Computed values

| Compound | Space group | Case | Functional | Remark | Result |
|---|---|---|---|---|---|
| TiN | Fm-3m | Pt migration by the vacancy mechanism, on N's site, paired with a vacancy of N, rich limits set by the pure elements or spontaneous vacancies, ignoring other compounds | optB86b-vdW on r2SCAN geometries | the same calculation in r2SCAN missed its lab check; diffusion in real samples may be far faster | Q with thermal equilibrium vacancies (Ti-rich limit) 3.37 eV; Q with thermal equilibrium vacancies (N-rich limit) 5.89 eV |
| tetragonal molybdenum disilicide | I4/mmm | Ni diffusion by exchange with a vacancy, Si-substitutional, in a pair with V_Si, rich limits at Δμi = 0 or zero vacancy formation energy, whichever is reached first, without other compounds | r2SCAN | this method missed its lab check; may not be converged with the cell's size; diffusion in real samples may be far faster | Q with thermal equilibrium vacancies (Mo-rich limit) 2.58 eV; Q with thermal equilibrium vacancies (Si-rich limit) 3.28 eV |